Computed values

Crystal & Space group & System & Theory & Result \\
\hline
monoclinic Mg$_{5}$Al$_{3}$ & C2 & - & PBEsol & mean density of states in a window of roughly ±0.2 eV centred on E$_{F}$ 0.428 states/eV per atom \\
cubic Si$_{7}$C & P$\bar{4}$3m & (111) in-plane biaxial strain of -0.8% & Tersoff (force field) & strain energy E$_{s}$ 1.702 meV/atom; average of the two in-plane principal stresses (tension taken as positive) -2.024 GPa \\